LiAuH2 [R-3m, no. 166] by PBEsol → compression modulus 43 GPa
Sc7CBr12 [R3, no. 146], point defect Se_Br (site 3 of 4), 1 in 24 by rev-vdW-DF2 (remark: doubtful: it includes the strain energy of another functional's geometry) → substitutional energy 0.9 eV